## 4H-SiC, nearest-neighbor As_Si–Fᵢ pair, minimum-energy configuration at every charge state
DD-r²SCAN results
remark: not checked against measurements
defect relaxation volume for q = 0: 10.4 Å^3
slope of the defect formation energy versus biaxial strain in the (001) plane (tensile positive) for charge state 0: -264 meV/%
rate of change of the formation energy with uniaxial-stress tensile strain along [100], q = 0, lowest value over orientations: -109 meV/%
strain derivative of the defect formation energy for uniaxial stress along [100] (tensile strain positive), charge state 0, maximum over defect orientations: -98 meV/%

## bixbyite In₂O₃, nearest-neighbor F_O–N_O pair, minimum-energy configuration at every charge state
HSE results
remark: the pair may not be bound; not checked against measurements
relaxation volume in charge state +2 with the Fermi level at the valence band maximum: 5.4 Å^3
trace of the relaxation volume tensor for q = +2, EF at the CBM: 17.3 Å^3
(dE_f/dε_∥)_min over orientations, (001) biaxial strain, tension positive, q = +2, EF = E_VBM: -126 meV/%
upper bound over defect orientations of the formation energy change per unit tensile biaxial strain in the (001) plane, charge +2, Fermi level at VBM: 64 meV/%
strain derivative of the defect formation energy for uniaxial stress along [110] (tensile strain positive), charge state +2, EF at the VBM, minimum over defect orientations: -70 meV/%
maximum strain derivative of the defect formation energy over orientations, uniaxial tension along [110], charge state +2, Fermi level at the VBM: 52 meV/%

## Si-I, point defect Rh_Si, minimum-energy configuration at every charge state
r²SCAN results
defect relaxation volume for q = 0: -3.6 Å^3
lowest (most negative or least positive) strain derivative of the formation energy among defect orientations, (001) biaxial tension, q = 0: -13 meV/%
(dE_f/dε_∥)_max over orientations, (001) biaxial strain, tension positive, q = 0: 48 meV/%
rate of change of the formation energy with uniaxial-stress tensile strain along [110], q = 0, lowest value over orientations: -52 meV/%
strain derivative of the defect formation energy for uniaxial stress along [110] (tensile strain positive), charge state 0, maximum over defect orientations: 39 meV/%

## C54 TiSi₂, point defect W_Ti
RPBE results
remark: not checked against measurements
defect relaxation volume: -3.2 Å^3
dE_f/dε for biaxial strain in the (001) plane, tension positive: 41 meV/%
strain derivative of the defect formation energy under uniaxial tension along [100]: 18 meV/%